O vacancy with 2 La in place of Hf and Zr beside it near the interface of orthorhombic Hf0.5Zr0.5O2(100) on amorphous SiO2, 0.3 Å beyond interface 1, inside orthorhombic Hf0.5Zr0.5O2 by HISS (remark: one site in one model; shallow levels aren't counted) => stable charge with the Fermi level at the VBM of orthorhombic Hf0.5Zr0.5O2 0.00 e, stable charge with the Fermi level at the CBM of orthorhombic Hf0.5Zr0.5O2 -2 e